Computed values

At the r²SCAN level, a (110)-oriented AlWTa2 surface (#123) (d_slab = 9.4 Å) shows an electron work function of 4.96 eV.